Q: What does GGA-PBEsol give for a sheet of copper monotelluride (in-plane ε_xx = ε_yy = +4.5%)?
A: The lowest q = 0 optical phonon frequency ν_opt (minus sign if imaginary) is 66.10 cm⁻¹.

Task: estimate the SevenNet-0 (machine-learned potential) result for a sheet of Cu2 Sb2 Se5 (in-plane ε_xx = ε_yy = +2%).
Answer: elastic strain energy 4.368 meV per atom and average in-plane stress σ_2D (+ tensile, − compressive) 2.323 N/m